Task: estimate the r2SCAN result for the (010) surface of NbWMo (Fmm2) (6.8 Å film).
Answer: nearest-neighbor distance averaged over all atoms 2.725 Å, film thickness measured between the outermost atomic centers 4.665 Å and shortest interatomic distance 2.686 Å

Task: estimate the PBEsol result for the (10-10) surface plane of Cs2MgCdBr6 (P-3m1, #164) (13.1 Å thick film).
Answer: surface energy 0.09 J/m2

Q: What does HSE06@PBE give for the (001) surface plane of tetragonal barium dioxide (13.8 Å thick film)?
A: The IP is 5.72 eV.

Q: What does revPBE give for H_i (q = 0) in Ti5SiN8 (I-4, #82) (28 atoms/cell) (remark: doubtful)?
A: The net spin magnetisation per cell is 0.007 Bohr magnetons and the maximum atom-resolved spin moment is 0.001 Bohr magnetons.

Task: estimate the PBE result for TaC (P63mc).
Answer: density of states within about 0.4 eV of the Fermi energy 0.367 states/eV per atom

Task: estimate the PBE result for the (111) surface plane of Co3Mn (Pm-3m, #221) (7.9 Å thick film) (remark: doubtful).
Answer: density of states within about 0.2 eV of the Fermi energy 1.802 states/eV per atom

Q: What does optB88-vdW give for Si3CGe2 (Cm)?
A: The density of states within about 0.4 eV of the Fermi energy is 0.124 states/eV per atom.

Task: estimate the r2SCAN result for Zr substituting for Hf (next to 2 C and 4 N) in Hf4CN3 (Cmmm) (6.25% Zr).
Answer: density of states within about 0.4 eV of the Fermi energy 0.255 states/eV per atom

Q: What does PBE give for Cd substituting for Ag in SrAgAs (P63/mmc) (1 in 8)?
A: The calculated occupied-unoccupied gap is 0.000 eV.

Task: estimate the r2SCAN result for the (11-20) surface of CdZn (P-6m2) (10.2 Å film).
Answer: density of states within about 0.2 eV of the Fermi energy 0.305 states/eV per atom

Task: estimate the SCAN result for a neutral Au vacancy in LaAu2 (Imma) (24-atom cell).
Answer: density of states within about 0.4 eV of the Fermi energy 0.695 states/eV per atom

Q: What does LDA give for Co_Si (site 1 of 3) in SiGe (P3m1, #156) (1 of 12 replaced) (remark: doubtful: the moment doesn't fit the electron count, so bands are partly filled on this k-mesh)?
A: The calculated occupied-unoccupied gap is 0.000 eV.